formula; space group; system; functional; remark; result
reduced-density amorphous InGaZnO4 (ρ = 4.75 g cm⁻³); -; "O atom (bonded to 1 In and 2 Ga; 3.37 Å from the defect) at an O vacancy (charge 0; the missing O was bonded to 3 In and 1 Ga; nearest metals In at 1.6 Å, In at 2.2 Å, In at 2.5 Å, Ga at 2.6 Å and Zn at 3.4 Å)"; r2SCAN meta-GGA; "not checked against measurements; a learned potential made the glass; with the core hole its sign may differ"; "ΔE_B(O 1s, initial state) with respect to the pristine-film O average -0.23 eV; O 1s binding energy shift without final-state effects, relative to the same atom in the absence of the defect -0.06 eV"
model SiOCH: methylated a-SiO2, 2.8 Si-CH3 nm⁻², 1.4 OH nm⁻²; -; reaction O-H* + RuO4 → O-RuO3(OH)*, 1.45 nm² supercell; rev-vdW-DF2//r²SCAN+rVV10; "not checked against measurements; one patch of a glass that a learned potential made; the slab may have a lower form"; adsorbed-product state energy with respect to the isolated reactants 0.69 eV
monoclinic hafnia; -; La-for-Hf substitution neighboring an interstitial H atom, total magnetization (μB): 1 for q = -1, 0 for q = -2, metastable minimum for q = -1; HSE06 hybrid DFT; one charge is never the lowest (negative U); "(-/2-) thermodynamic transition level above the valence band edge 2.51 eV; (-/2-) thermodynamic transition level below the conduction band edge 3.21 eV"
fully H-covered 4H-SiC(0001) with one adatom on each top Si site; -; reaction Si-H* + HfCl4 → Si-Cl* + HfHCl3, in-plane cell area 0.98 nm², pressure of the gas 10 Pa; transition-state theory on r²SCAN+rVV10; "this method missed its lab check on sticking probabilities; on the hexagonally stacked one of this polytype's two terraces; other bonds change too"; decadic logarithm of the reverse reaction rate constant, k in s⁻¹, at 250 °C 8.0
dissociative attachment process e + VF4 → F + VF3⁻ in the gas phase; -; -; r²SCAN-D4//ωB97X-D3(BJ); "not checked against measurements; a structure keeps a stray imaginary mode"; thermodynamic energy threshold E_thr at 0 K 3.53 eV
titanium mononitride; Fm-3m, cubic; freestanding nanowire (growth direction [110], diameter 0.49 nm), wire stoichiometry Ti3N3, 6 atoms in the 1D unit cell; r2SCAN meta-GGA; magnetic here, unlike the bulk, perhaps spuriously; N(E_F) 0.528 states/(eV atom)
Rh(acac)(CO)2 adsorbed on Si-terminated MnP-type RhSi(011) (axes b < a < c); -; acac: acetylacetonate; r²SCAN+rVV10//rev-vdW-DF2; the same calculation in rev-vdW-DF2 missed its lab check on binding energies; "Gibbs adsorption energy within the harmonic approximation at 200 °C and 10 Pa -1.87 eV; Gibbs adsorption energy within the harmonic approximation at 300 °C and 10 Pa -1.58 eV; Gibbs adsorption energy within the harmonic approximation at 400 °C and 10 Pa -1.29 eV"
Mo(110) with 3.6×10¹⁴ I/cm² on its terrace; -; etch step *MoI2 + *I → MoI3(g) (the Mo is an adatom, and takes I from the terrace), 1.12 nm² surface cell; r²SCAN+rVV10; "another form of the site takes a further ligand with no barrier; the open-shell product is less sure"; ΔZPE of reaction with the products at infinite separation -0.03 eV